With DFT-HSE06, we obtain for Si substituting for P in a sheet of MgPSe3 (12.5% Si) a VBM depth below vacuum of 6.66 eV. Calculations on a Ge-for-Si substitution (site 3 of 3) in Ca$_{4}$Au$_{5}$Si$_{3}$ (No. 8) (sublattice concentration 1/9) with DFT-HSE06 yield a substitution energy E$_{sub}$ of -0.18 eV. Calculations on the (11$\bar{2}$0) facet of BaSrZn$_{2}$SiSn (No. 156) (4.4 Å thin film) with DFT-PBEsol yield a surface formation energy of 0.79 J m-2. Calculations on an ultrathin sheet of ZrSn$_{3}$Se$_{8}$ (No. 10) (1 ML) with rVV10 yield a D(E) averaged from about 0.2 eV below to about 0.2 eV above E$_{F}$ of 0.141 states/eV per atom. With HLE17, we obtain for Hf$_{2}$GaAs$_{3}$ (No. 115) a D(E) averaged from about 0.4 eV below to about 0.4 eV above E$_{F}$ of 0.394 states/eV per atom. Calculations on TiNiGe (No. 129) with DFT-r2SCAN yield a unit-cell parameter a of 3.664 angstrom and a lattice constant c of 6.223 angstrom. With r2SCAN+rVV10, we obtain for Y4Cu4O4SeS3 (I4mm) (remark: doubtful: it includes the strain energy of another functional's geometry) an YCuOSe–YCuOS mixing energy (P4/nmm endmembers as reference) of 1.789 meV atom⁻¹. Calculations on LaCoIr (Imma) with DFT-HSE06 (remark: doubtful: the cells may be in different spin or electronic states, so their differences needn't come from the stated change) yield a LaIr$_{2}$–LaCo$_{2}$ mixing energy (Fd$\bar{3}$m endmembers as reference) of 181.2 meV atom⁻¹. Calculations on the (100) surface of TlSe-type InGaTe2 (I4/mcm) (16.5 Å film) with r2SCAN+rVV10 yield an electron affinity of 4.79 eV. Calculations on a Ce-for-Ti substitution in L12 TiPt$_{3}$ (No. 221) (sublattice concentration 1/8) with MS1 yield a D(E) averaged from about 0.4 eV below to about 0.4 eV above E$_{F}$ of 0.800 states/eV per atom. With PET-OMat-S (machine-learned potential), we obtain for Fe$_{3}$PtPd$_{2}$ (No. 47) a volume of 13.0 Å³ per atom. With DFT-HSE06, we obtain for the (001) facet of Li$_{2}$O (No. 136) (10.7 Å thin film) a mean nearest-neighbour (NN) spacing of 1.833 angstrom, a slab thickness d between the centres of the outermost atoms of 9.003 angstrom and a min. internuclear distance of 1.742 angstrom. Calculations on the (010) facet of Au$_{6}$Ag$_{5}$Sn (No. 12) (13.1 Å thin film) with r2SCAN+SOC (remark: doubtful: it includes the strain energy of another functional's geometry) yield a surface formation energy of 1.01 J m-2. Calculations on a Re-for-W substitution (site 1 of 2) in gamma-WO$_{3}$ (sublattice concentration 1/8) with DFT-HSE06 (remark: doubtful) yield a computed maximum bandgap in the neighbourhood of the Fermi energy of 1.601 eV. Measurements on undoped WO3 (monoclinic, P21/c) find a band gap of 2.8 eV. With r2SCAN+SOC, we obtain for Zr$_{5}$RuSb$_{3}$ (No. 193) a D(E) averaged from about 0.4 eV below to about 0.4 eV above E$_{F}$ of 0.735 states/eV per atom. With SOGGA, we obtain for the (010) facet of AlNbO$_{4}$ (No. 15) (5.0 Å thin film) an electron affinity of 3.39 eV.